r2SCAN+rVV10 gives Cs2TaNiS4 (C2/c) (remark: the magnetic order is undecided) a max. atomic moment of 0.84 Bohr magnetons, a saturation magnetization of 0.05 T and a FM stabilisation energy against the most favourable competing order of 0.0 meV per magnetic atom.